First-principles data

DFT (r2SCAN) gives an In atom (bonded to 5 O; 3.48 Å from the defect) at interstitial H (charge -1; as H on metal; nearest metals In at 1.8 Å, Ga at 2.7 Å, Zn at 2.8 Å, Ga at 3.1 Å and In at 3.3 Å) in InGaZnO4 in a low-density amorphous state at 4.75 g/cm³ (remark: such values missed their lab check, which had only other elements; a learned potential made the glass; usually not the lowest form at this charge) a ¹¹⁵In nuclear quadrupole coupling constant (C_Q) of 252 MHz and an electric field gradient asymmetry parameter of 0.45.